Calculated properties

r²SCAN run on WCr2PtN (space group P4/mmm, No. 123), neutral point defect C_i, supercell of 40 atoms finished: DOS within ~0.4 eV of E_F = 0.716 states/eV per atom, total spin magnetic moment of the cell = 0.008 μB, maximum atom-resolved spin moment = 2.237 μB
r²SCAN run on La2Pd2SiGe3 (space group Amm2, No. 38) finished: DOS within ~0.4 eV of E_F = 0.399 states/eV per atom, enthalpy of mixing ΔH_mix from the Cmcm end members LaPdGe2 and LaPdSi2 = 14.22 meV per atom
PBEsol run on Ca2Pt5P2 (space group P4/mmm), Hf substituting for Ca (16-fold site), 1 in 8 finished: DOS within ~0.4 eV of E_F = 0.292 states/eV per atom
LDA run on CrPd3Au2 (space group P2/m), Co substituting for Pd (next to 6 Au, 2 Cr and 4 Pd), 1 in 12 finished: DOS within ~0.4 eV of E_F = 0.926 states/eV per atom, DOS spin polarization near E_F = -13.45 %, total spin magnetic moment of the cell = 1.897 μB, maximum atom-resolved spin moment = 3.084 μB
HSE06 run on Hf3Zr5N8 (space group P-1, No. 2), point defect C_N (site 2 of 4), 1-in-16 replacement finished: DOS within ~0.4 eV of E_F = 0.257 states/eV per atom
vdW-DF-C09 run on Hf2TlC MAX phase finished: DOS within ~0.4 eV of E_F = 0.274 states/eV per atom
PBEsol+D3(BJ) run on Ag6ZnGa (space group P4/mmm, No. 123), point defect Ge_Ga, 1-in-4 replacement finished: DOS within ~0.4 eV of E_F = 0.308 states/eV per atom
r²SCAN run on HfTi3Ga2Si4 (space group Cm, No. 8) finished: DOS within ~0.4 eV of E_F = 0.483 states/eV per atom, enthalpy of mixing ΔH_mix from the Immm end members Hf2GaSi2 and Ti2GaSi2 = 10.07 meV per atom
HSE12 run on ScV2Ga4 (space group I4/mmm, No. 139), neutral point defect Vac_Ga, supercell of 28 atoms finished: DOS within ~0.4 eV of E_F = 0.379 states/eV per atom
HSE06 run on 1T-SiTe2, point defect Au_Si, 5.56% Au-doped finished: DOS within ~0.4 eV of E_F = 0.316 states/eV per atom
LDA run on Ag2CoSn3Se8 (space group R-3m, No. 166) finished: DOS within ~0.4 eV of E_F = 0.272 states/eV per atom, maximum atom-resolved spin moment = 0.000 μB
r2SCAN+SOC run on La2PdZn4Ga3 (space group P-4m2), neutral La vacancy, 30-atom cell finished: DOS within ~0.4 eV of E_F = 0.399 states/eV per atom